First-principles data

SnN3Cl in P21/m / DFT-r2SCAN / lowest ω_opt(Γ) (< 0 if imaginary) -35.71 cm^-1 / average high-frequency dielectric constant 4.852 / n∞ (orientational average) 2.203
InIr3 in Pm-3m, with the lattice vectors of Pt3In / DFT-HSE06 / calculated bandgap 0.00 eV
TaSrP2O8 in C2/m, biaxially strained by +1% in the (001) plane / PET-OMAD-S (machine-learned potential) / lowest ω_opt(Γ) (< 0 if imaginary) 55.28 cm^-1
AlGaZnRu in F-43m / DFT-PBEsol / mean atomic volume 13.8 Å3/atom
Co3Si in Pm-3m, biaxially strained by +0.75% in the (111) plane / DFT-PBEsol / mean atomic volume 10.3 Å3/atom
ZrHf2Se4Te2 in P3m1, pressurized to 2 GPa / DFT-HSE06 / density of states within about 0.2 eV of the Fermi energy 0.108 states/eV per atom
Pd2SrSiAs in I4mm / r²SCAN+rVV10 / mean atomic volume 18.8 Å3/atom
Mn2Cd3SeTe4 in I-4m2 / CAM-B3LYP (remark: not the ground state) / max. atomic spin moment ms 4.630 μB
B1 cadmium(II) selenide, biaxially strained by -2.4% in the (110) plane / vdW-DF-cx / lowest ω_opt(Γ) (< 0 if imaginary) 97.57 cm^-1
SnZr2Al in I4/mmm / MACE-MPA-0 (machine-learned potential) / ΔEf -0.43 eV/atom
Zn3CaSr2 in P4/mmm / HSE12 / density of states within about 0.2 eV of the Fermi energy 0.566 states/eV per atom
PtZrSe2Te2 in P3m1, +1.5% axial strain along [11-20] at fixed cross-section / HSE06+D3(BJ) / calculated bandgap 0.00 eV